DFT results

| Compound | Space group | Case | Method | D(E) averaged from about 0.4 eV below to about 0.4 eV above EF [states/eV per atom] |
|---|---|---|---|---|
| BiIn2Pt9 | P4/mmm | Sb_Bi center, on 1 of 4 sublattice sites | DFT-HSE06 | 0.380 |